Simulation summary

CsTiO<sub>6</sub>I [P312]
functional: GGA-PBEsol
remark: doubtful
hole mass (harmonic mean over directions): 1.821 m_e